SOGGA predicts that WNb2Mo4 (No. 160) has a density of states within about 0.2 eV of the Fermi energy of 0.848 states/eV per atom.
HSE06+D3 gives MgAl2GeO6 (P-3m1) (-1.6% biaxial strain in the (0001) plane) a calculated band gap of 2.12 eV.
PBEsol gives Sr2Cu2CoO2S2 (No. 139) a net magnetization of 0.21 μB per atom.
OFR2 predicts that RhPdNi2Ge2 (No. 99) (+1.5% strain along [100], no Poisson relaxation) has a density of states within about 0.2 eV of the Fermi energy of 0.415 states/eV per atom.
PBEsol gives BaLaPd2P2 (No. 164) ((0001)-plane biaxial strain: -2.4%) a V/N of 21.3 Å3/atom.
v2-sregTM predicts that Ti3NbN2 (Imma) has a density of states within about 0.4 eV of the Fermi energy of 0.506 states/eV per atom.
r2SCAN gives Ni2AuIn2 (No. 156) a bulk modulus B0 of 124 GPa.
SCAN gives Cu2MnCl4 (No. 82) a net magnetization of 0.71 μB per atom.
HSE06+D3 predicts that C20H20S2 (P-1) (at 1 GPa) has a calculated minimum direct band gap of 3.431 eV.
HISS gives Hf2CoIn (No. 123) (NM calculation) (remark: doubtful: it includes the strain energy of another functional's geometry) an energy difference ΔE relative to the calculation started from ferromagnetic (FM) order of 1127 meV per Co atom.
mBEEF gives AmOCl (No. 129) (+2.25% uniaxial strain parallel to [110]) a maximum local spin moment of 6.143 μB.
SevenNet-0+D3(BJ) (machine-learned potential) gives CdInAsTe (No. 160) an elastic stiffness coefficient c44 of 9.98 GPa, a Poisson's ratio (Voigt–Reuss–Hill average) of 0.376, a longitudinal wave speed cL in a polycrystal of 3.175 km s⁻¹, a shear sound speed (polycrystalline) of 1.413 km s⁻¹ and a θD^el of 150.4 K.
PET-OMAD-S (machine-learned potential) gives AgNa2Cl3 (No. 164) a V/N of 21.4 Å3/atom.
PET-MAD-S 1.6+D3(BJ) (machine-learned potential) gives ZnSe (No. 186) (-2.4% strain along [11-20], no Poisson relaxation) an E_strained − E_unstrained of 4.537 meV per atom and a uniaxial stress (+ tensile, − compressive) of -2.740 GPa.
HSE06@PBE predicts that PbZrO3 (No. 99) (lattice fixed to that of PbSnO3) has a calculated minimum direct band gap of 3.517 eV.
PBEsol predicts that EuFCl (P4/nmm) (+2% uniaxial strain along [001], other dimensions held) has a me* of 0.95 m₀.